DFT results

hybrid DFT (HSE06) gives Pb replacing Na in NaBaAgSnSe4 (I-4, no. 82) (1 in 4) a theoretical widest gap near the Fermi level of 1.691 eV and a theoretical gap between filled and empty levels of 0.000 eV.

DFT (r2SCAN) gives Ti replacing Bi in rhombohedral perovskite BiAlO3 (1 in 8) a net spin moment of the cell of 1 μB and a largest spin moment on one atom of 0.765 μB.